DFT results

We ran r2SCAN+rVV10 on a surface W atom (bonded to 10 W, and to Hf of the adsorbate; level with the adsorbate-free surface's top heavy atom) beside the adsorbed product of the step HfCl4 → HfCl3* + Cl* on clean (110) surface of tungsten (surface coverage 0.88 nm⁻²) (remark: the product may have lower forms) and found that its shortest bond length W-W is 2.67 Å, its longest bond length W-W is 3.25 Å and its bond length W-Hf (to the adsorbate) is 2.76 Å.